We ran PBEsol on Al3In3Se2S4 [P1] and found that its K$_0$ is 34 GPa.
When Ni$_2$PdTiGe$_2$ [P4mm] is calculated with PBEsol, the K$_0$ is 169 GPa.
When Cd$_3$SbCl$_3$ [Pm$\bar{3}$m] (same cell size and shape as Cd$_3$SbBr$_3$) is calculated with r2SCAN, the K$_0$ is 33 GPa.
We ran PBEsol on zinc monosulfide [P4$_2$/mnm] and found that its K$_0$ is 73 GPa. When ZnS (cubic ZnS type, F-43m) is measured, the bulk modulus is 76 GPa (mean cation polyhedral modulus, equals crystal's by symmetry).
We ran SevenNet-l3i5 (machine-learned potential) on GaSc3N3As [P3m1] (on the lattice of GaIn3N3As) and found that its K$_0$ is 82 GPa.
We ran MACE-MPA-0 (machine-learned potential) on ordered Cd$_{0.25}$Hg$_{0.75}$S [P$\bar{4}$3m] and found that its K$_0$ is 49 GPa.
When Sn$_4$Au$_2$La$_3$ [C2/m] is calculated with SevenNet-0 (machine-learned potential), the K$_0$ is 53 GPa.
We ran EAM (force field) on Pt5Al7 [Amm2] and found that its K$_0$ is 160 GPa.
We ran PET-OMat-S (machine-learned potential) on ZnPd$_4$Co [P4/mmm] and found that its K$_0$ is 154 GPa.
We ran MACE-MPA-0 (machine-learned potential) on CrNb$_2$Ti$_2$N$_5$ [R$\bar{3}$m] (ordering with R$\bar{3}$m symmetry, 43% of pairs unlike) and found that its K$_0$ is 273 GPa.
We ran SevenNet-0 (machine-learned potential) on Y2Ni3 [Cmce] (on the lattice of Sc2Ni3) and found that its K$_0$ is 180 GPa.
We ran PET-OMat-S (machine-learned potential) on Al$_2$NiRhFe$_2$Ti$_2$ [P$\bar{4}$m2] and found that its K$_0$ is 180 GPa.
We ran r2SCAN on yttrium orthoniobate [I4$_1$/amd] and found that its K$_0$ is 137 GPa.
When GeSi$_5$C$_6$ [P$\bar{4}$m2] (same cell size and shape as SnSi$_5$C$_6$) is calculated with r2SCAN, the K$_0$ is 176 GPa.
When ZnLaGe [P6$_3$/mmc] is calculated with WC, the K$_0$ is 81 GPa.
When In$_5$N$_4$Sb [R3m] is calculated with MACE-MPA-0 (machine-learned potential), the K$_0$ is 52 GPa.
When ordered Cd$_{0.5}$Zn$_{0.5}$Se$_{0.75}$Te$_{0.25}$ [P3m1] is calculated with Stillinger-Weber (force field), the K$_0$ is 60 GPa.
We ran PBEsol on TiFeAs [P-62m] and found that its K$_0$ is 206 GPa.
When AuAg$_2$K$_3$As$_2$ [P1] is calculated with PET-OMat-S (machine-learned potential), the K$_0$ is 22 GPa.
When Ru6Cd5P [Immm] is calculated with PET-OMat-S (machine-learned potential), the K$_0$ is 130 GPa.
We ran MACE-MPA-0 (machine-learned potential) on In3Te2S2 [C2/m] and found that its K$_0$ is 33 GPa.
When PtIr$_2$ [P$\bar{3}$m1] is calculated with r2SCAN, the K$_0$ is 326 GPa.
We ran r2SCAN on carborundum [I$\bar{4}$] and found that its K$_0$ is 198 GPa. In experiments on SiC (phase not stated), the bulk modulus is 226.5 GPa (ceramic, hot-pressed with AlN sintering aid, ultrasonic).
When NiRu$_4$V$_5$ [P4/mmm] is calculated with PET-OMat-S (machine-learned potential), the K$_0$ is 223 GPa.